| Formula | System | Functional | Remark | Lower bound for the base-10 logarithm of the ratio of uptake rates on H-passivated Si versus SiO2 at 150 °C | Lower bound for the base-10 logarithm of the ratio of uptake rates on H-passivated Si versus SiO2 at 250 °C | Lower bound for the base-10 logarithm of the ratio of uptake rates on H-passivated Si versus SiO2 at 350 °C | Upper limit of the log10 uptake rate ratio, H-terminated Si vs. SiO2, at 150 °C | Upper limit of the log10 uptake rate ratio, H-terminated Si vs. SiO2, at 250 °C | Upper limit of the log10 uptake rate ratio, H-terminated Si vs. SiO2, at 350 °C |
|---|---|---|---|---|---|---|---|---|---|
| Si(100)-(2×1) with H-Si-Si-H dimers versus OH-terminated amorphous SiO2 (4.1 groups/nm²) | initial uptake of dichlorobis(cyclopentadienyl)hafnium with no inhibitor, at 10 Pa precursor | transition-state theory on HSE06-D3(BJ)//r2SCAN+rVV10 (no better than guessing on published processes) | r2SCAN+rVV10 missed its lab check on sticking probabilities; first steps on ideal surfaces, not a film's selectivity; one patch of a glass that a learned potential made; the limits are for a further step that takes 1 s or no time; the reference surface relaxed to a lower form; the slab has a lower form; this approach missed its lab check on selectivity; uptake on SiO2 may be too low | -22.3 | -16.3 | -13.4 | -11.2 | -8.8 | -7.1 |